{"formula": "monoclinic CdSnGe2O6(010) surface", "sg": "C2/c, monoclinic", "case": "film thickness 10.0 Å", "xc": "DFT-HSE06", "remark": "doubtful: it includes the strain energy of another functional's geometry", "surface energy [J/m2]": 0.37}
{"formula": "rhombohedral Ti2WMoC4(11-20) surface", "sg": "R3m, rhombohedral", "case": "film thickness 7.6 Å", "xc": "DFT-PBEsol", "remark": "doubtful: the cell isn't fully relaxed", "surface energy [J/m2]": 3.23}
{"formula": "heazlewoodite-type trinickel diselenide(0001) surface", "case": "film thickness 9.5 Å", "xc": "DFT-r2SCAN", "surface energy [J/m2]": 1.31}
{"formula": "tetragonal Hf2Nb2Zn(110) surface", "sg": "I4/mmm, tetragonal", "case": "film thickness 7.0 Å", "xc": "optPBE-vdW", "surface energy [J/m2]": 1.93}
{"formula": "rhombohedral CaAg2Ga(10-10) surface", "sg": "R-3m, rhombohedral", "case": "film thickness 3.9 Å", "xc": "DFT-r2SCAN", "surface energy [J/m2]": 0.90}
{"formula": "Ti2WCu4Al", "sg": "P21/m", "case": "(010) surface, 8.3 Å film", "xc": "DFT-PBEsol", "surface energy [J/m2]": 2.18}
{"formula": "MnIrCoAl", "sg": "F-43m", "case": "(110) surface, 10.3 Å film", "xc": "DFT (LDA)", "remark": "doubtful: it includes the strain energy of another functional's geometry", "surface energy [J/m2]": 2.64}
{"formula": "orthorhombic AgAl(001) surface", "sg": "Pmmn, orthorhombic", "case": "film thickness 18.9 Å", "xc": "PET-OMat-S (machine-learned potential)", "surface energy [J/m2]": 1.12}
{"formula": "rhombohedral Cd4HgSTe4(11-20) surface", "sg": "R3m, rhombohedral", "case": "film thickness 4.5 Å", "xc": "HISS", "remark": "doubtful: it includes the strain energy of another functional's geometry", "surface energy [J/m2]": 0.19}
{"formula": "orthorhombic dihafnium nitride(001) surface", "sg": "Pnnm, orthorhombic", "case": "film thickness 6.4 Å", "xc": "DFT-r2SCAN", "surface energy [J/m2]": 2.53}
{"formula": "orthorhombic YWO4(010) surface", "sg": "Cmmm, orthorhombic", "case": "film thickness 10.3 Å", "xc": "DFT-r2SCAN", "surface energy [J/m2]": 0.73}
{"formula": "rhombohedral BaHfP2(11-20) surface", "sg": "R-3m, rhombohedral", "case": "film thickness 5.8 Å", "xc": "PET-OMat-S (machine-learned potential)", "surface energy [J/m2]": 0.86}